Computed values

| formula | space group | case | theory | remark | result |
|---|---|---|---|---|---|
| Ba4AuZn | P4/mmm | on the lattice of Ba4CuZn | HSE06 | - | D(E) averaged from about 0.2 eV below to about 0.2 eV above E_F 0.927 states/eV per atom |
| Hf2Zr2CN3 | P-3m1 | - | OFR2 | - | D(E) averaged from about 0.2 eV below to about 0.2 eV above E_F 0.262 states/eV per atom |
| SrAg5 | P6/mmm | (11-20) in-plane biaxial strain of +3%, no out-of-plane cell relaxation | SCAN+rVV10 | - | D(E) averaged from about 0.2 eV below to about 0.2 eV above E_F 0.382 states/eV per atom; total energy per atom referenced to zero strain 18.50 meV per atom; mean in-plane stress (negative in compression) 4.785 GPa |
| YbHgSn | P63mc | +1% biaxial strain in the (0001) plane | PBEsol | doubtful | D(E) averaged from about 0.2 eV below to about 0.2 eV above E_F 1.334 states/eV per atom |
| PtIrAl2 | I-4m2 | - | r2SCAN+rVV10 | - | D(E) averaged from about 0.2 eV below to about 0.2 eV above E_F 0.415 states/eV per atom; mean Fermi velocity ⟨v_F⟩ 5.503 10⁵ m/s; isotropically averaged Drude plasma energy 5.436 eV; unscreened plasma energy in the basal plane 5.668 eV; c-axis Drude plasma frequency 4.938 eV; direction-averaged resistivity scaling figure of merit (ρ_0λ) 11.17 10⁻¹⁶ Ω m² |
| TaPt2 | Immm | - | HSE06 | - | D(E) averaged from about 0.2 eV below to about 0.2 eV above E_F 0.418 states/eV per atom; mean Fermi velocity ⟨v_F⟩ 7.433 10⁵ m/s; polycrystalline shear modulus in the Voigt-Reuss-Hill approximation 115.8 GPa; E_Hill 305.4 GPa; Voigt-Reuss-Hill Poisson ratio ν_VRH 0.318; aggregate compressional wave velocity V_P 4.645 km/s |
| Sn2Si3 | Imm2 | - | LDA+SOC | - | D(E) averaged from about 0.2 eV below to about 0.2 eV above E_F 0.074 states/eV per atom |
| ruthenium monophosphide | Cmcm | - | HSE06 | - | D(E) averaged from about 0.2 eV below to about 0.2 eV above E_F 0.341 states/eV per atom; mean Fermi velocity ⟨v_F⟩ 6.874 10⁵ m/s |
| Nb5Mo3 | P4/mmm | -1% (100) biaxial strain | r2SCAN | - | D(E) averaged from about 0.2 eV below to about 0.2 eV above E_F 0.744 states/eV per atom; total energy per atom referenced to zero strain 4.477 meV per atom; mean in-plane stress (negative in compression) -4.268 GPa |
| Al2MoVN4 | P3m1 | - | r2SCAN | - | D(E) averaged from about 0.2 eV below to about 0.2 eV above E_F 0.285 states/eV per atom |
| ZnPt2Ga | I4/mmm | - | PBEsol | - | D(E) averaged from about 0.2 eV below to about 0.2 eV above E_F 0.220 states/eV per atom; mean Fermi velocity ⟨v_F⟩ 10.88 10⁵ m/s; isotropically averaged Drude plasma energy 7.297 eV; unscreened plasma energy in the basal plane 5.976 eV; c-axis Drude plasma frequency 9.398 eV; direction-averaged resistivity scaling figure of merit (ρ_0λ) 11.07 10⁻¹⁶ Ω m² |
| ScZrAg4Ga2 | P-6m2 | on the lattice of ScZrPd4Ga2 | r2SCAN | - | D(E) averaged from about 0.2 eV below to about 0.2 eV above E_F 0.425 states/eV per atom |
| Hf2VC2 | R-3m | - | r2SCAN+D3(BJ) | - | D(E) averaged from about 0.2 eV below to about 0.2 eV above E_F 0.632 states/eV per atom |
| VNb4 | R-3m | on the lattice of VMo4 | vdW-DF | - | D(E) averaged from about 0.2 eV below to about 0.2 eV above E_F 1.484 states/eV per atom |
| MnFe2Ni3 | P4/mmm | - | r2SCAN | - | D(E) averaged from about 0.2 eV below to about 0.2 eV above E_F 0.823 states/eV per atom; spin polarization ratio near the Fermi energy -66.52 %; largest local magnetic moment (spin contribution) 3.809 μB |
| Ta2V2CN3 | Pmm2 | - | AM05 | doubtful: the average over energy may be far from the value at the Fermi level itself, and can even change the other way | D(E) averaged from about 0.2 eV below to about 0.2 eV above E_F 0.452 states/eV per atom |